First-principles data

crystal & space group & case & functional & remark & result \\
\hline
Sr2NiO4 & I4/mmm & spins alternating (001) planes & r2SCAN & doubtful: it includes the strain energy of another functional's geometry & total energy relative to the FM-initialised calculation -0.72 meV per Ni atom \\
Na6H4ClF & C2/m & - & HSE06 & - & calculated band gap E$_{g}$ 4.88 eV \\